{"compound": "amorphous Ga-Zn-O with Ga:Zn = 5:1", "system": "O atom (bonded to 2 Ga and 1 Zn; 3.81 Å from the defect) at interstitial H (charge -1; as a hydroxyl; nearest metals Ga at 2.6 Å, Zn at 2.7 Å, Ga at 3.1 Å, Ga at 3.2 Å and Ga at 3.3 Å)", "method": "LAK on r2SCAN geometries", "remark": "such values missed their lab check; a learned potential made the glass; metals trap two of the electrons, and in HSE06 such forms are almost never as stable as charge +1; includes a lasting rearrangement of the glass", "nuclear quadrupole coupling constant C_Q of ¹⁷O [MHz]": 5.15}
{"compound": "amorphous mixed oxide of indium, gallium and zinc in the atomic proportions 1:3:2", "system": "O atom (bonded to 2 Ga and 1 Zn; 3.79 Å from the defect) at interstitial H (charge +1; as a hydroxyl; nearest metals Ga at 2.4 Å, Zn at 2.5 Å, Zn at 2.8 Å, Zn at 2.9 Å and Zn at 2.9 Å)", "method": "LAK on r2SCAN geometries", "remark": "such values missed their lab check; a learned potential made the glass", "nuclear quadrupole coupling constant C_Q of ¹⁷O [MHz]": 5.14}